Computed values

Q: What does PBEsol give for antiperovskite Ti3AlN (uniaxial [110] strain of +1%)?
A: The crystal density is 4.484 g/cm3, the avg. NN distance rNN is 2.210 Å, the shortest Al–X distance (X in the first shell) is 2.882 Å, the first-shell Al bond distance (max.) is 2.918 Å and the mean lateral strain ε_lat is -0.381 %.